Calculations on an O monovacancy close to the am-SiO2/beta-Ga2O3(-201) heterointerface (site 6.1 Å inside β-Ga2O3, measured from interface 2, coordinated by 4 Ga) with r²SCAN (remark: one site in one model; a metastable level in HSE06; not converged with the cell's size; an unsure charge correction; the same calculation in HSE06 missed its lab check) yield a (+2/+1) charge transition level above the VBM of β-Ga2O3 of 2.60 eV.
Calculations on C on O's site near the interface of amorphous Al2O3 on β-Ga2O3(-201) (depth 0.8 Å in β-Ga2O3 (from interface 1)) with HSE (remark: one site in one model; this method missed its lab check) yield a (0/-1) charge transition level above the VBM of β-Ga2O3 of 3.66 eV.